Calculated properties

Within HISS, a missing O atom near the interface of SiO2 with 4H-SiC(1-100) (1.2 Å into the amorphous SiO2 from interface 2, at a site bonded to 2 Si) (remark: one site in one model; the same calculation in HSE06 missed its lab check) is found to have an E_t − E_v (+2/0), 4H-SiC of 0.42 eV.